DFT results

Q: What does HISS give for a neutral aluminum-on-germanium antisite in BaLaAl2Ge2 in P-3m1, trigonal (54-atom host supercell) (remark: doubtful: the cells may differ in a second way, such as a distortion that only some of them made, so their differences needn't come from the stated change)?
A: The average DOS within approximately ±0.4 eV of the Fermi level is 0.339 states/eV per atom.

Task: estimate the HSE06 result for TaNb6C3N4 in Cm, monoclinic.
Answer: average DOS within approximately ±0.4 eV of the Fermi level 0.381 states/eV per atom